{"formula": "2H-MoS2", "sg": "P63/mmc", "case": "O on S's site next to Ta on Mo's site, 2H polytype, at the measured lattice, charge -1, atom: Mo with 1 O at 2.08 Å and 5 S at 2.39 to 2.42 Å, 2.1 Å from the defect", "xc": "HSE06 ΔSCF on r2SCAN geometries", "remark": "such values missed their lab check, which had only other elements", "core-level Mo 3d binding-energy shift (relative to the perfect crystal) [eV]": -0.29}
{"formula": "Mo(110)/a-Al2O3/Mo(110) (+6.2 O/nm²)", "case": "Mo atom (bonded to 1 O at 2.13 Å, 1 B at 2.17 Å and 8 Mo at 2.46 to 3.01 Å; bonded to the added B; 0.3 Å into the electrode from the electrode's outer plane) at interstitial B (1.2 Å outside the electrode's outer plane) in a stack", "xc": "LAK ΔSCF on r2SCAN geometries", "remark": "atoms' shifts narrowly missed their lab check; one small model of the interface; the stack has a lower, rebuilt form; includes a wider rearrangement of the stack; atoms move off their sites", "core-level Mo 3d binding-energy shift (relative to the same atom without the defect) [eV]": -0.53}
{"formula": "amorphous HfO2 on single-layer MoS2", "case": "Mo atom (bonded to 5 S at 2.37 to 2.40 Å; 2.3 Å from the defect's centre; 3.0 Å into the monolayer MoS2 from the other interface) at an S vacancy (charge -2; spin moment 2 μB; 1.5 Å into the monolayer MoS2 from the interface) in a stack", "xc": "PBEsol ΔSCF on HSE06+D3(BJ) geometries", "remark": "atoms' shifts narrowly missed their lab check; one small model of the interface; the mean of any spin-split line", "core-level Mo 3d binding-energy shift (relative to the same atom without the defect) [eV]": -1.30}